First-principles data

We ran DFT-PBEsol on tetragonal CoNi12Ag3 in P4/mmm (remark: without LO-TO splitting) and found that its maximum zone-center phonon frequency (no LO-TO splitting) is 282 1/cm.
We ran PET-OMat-S (machine-learned potential) on tetragonal V6MoFe in P4/mmm ((001) biaxial strain, ε = +0.8%) and found that its average volume per atom is 13 Å3/atom.
We ran DFT-r2SCAN on orthorhombic In3Ga3PSb5 in Pmm2 ((001) biaxial strain, ε = -3.6%) and found that its maximum first-shell Sb–neighbour separation r_max is 3.869 angstrom and its lattice strain perpendicular to the (001) planes is 7.459 %.
When LaCuPb in P63mc is calculated with DFT-PBEsol, the formation energy per atom is -0.4 eV atom⁻¹.
We ran PET-MAD-S 1.6+D3(BJ) (machine-learned potential) on monoclinic P2S3 in P2_1/m and found that its average volume per atom is 20 Å3/atom.
We ran r2SCAN+D3(BJ) on trigonal Hf2S3Te in P3m1 and found that its ρ is 6.607 g cm⁻³, its mean nearest-neighbor separation is 2.597 angstrom, its length of lattice vector a is 3.704 angstrom, its c is 12.28 angstrom and its average distance from the Hf site to its 6 nearest neighbors is 2.626 angstrom.
When ScSi2 in I4/mmm is calculated with sX-LDA, the D(E) averaged from about 0.2 eV below to about 0.2 eV above EF is 0.692 states/eV per atom and the ⟨vF⟩ is 6.575 10⁵ m/s.
We ran DFT-HSE06 on tetragonal Y2Co4Si3P in P4mm (spin polarisation off) (remark: doubtful: it includes the strain energy of another functional's geometry) and found that its ΔE vs. the FM-initialized calculation is 67.35 meV per Co atom.
We ran LAK on In2Ga2PSb3 in P3m1 and found that its average volume per atom is 32 Å3/atom.
When monoclinic ReSnTeS2Se in Cm is calculated with PET-OMAD-S (machine-learned potential), the average volume per atom is 24 Å3/atom.
We ran vdW-DF2 on trigonal Mo4SeTe7 in P3m1 and found that its formation energy per atom is -0.1 eV atom⁻¹.
When cubic Rb3FeH6 in Fm-3m is calculated with DFT-r2SCAN, the formation energy per atom is -0.1 eV atom⁻¹.